First-principles data

H_i in a-InGaZnO4 (quench rate 3 K/ps), model 3 (168 atoms/cell), Fermi level at EC, reservoir ½H2 / HISS (remark: a learned potential made the glass; the activation energy is too high, to judge by measurements) / ΔEf(min) + ΔEm(long-range) for charge state +1: 0.68 eV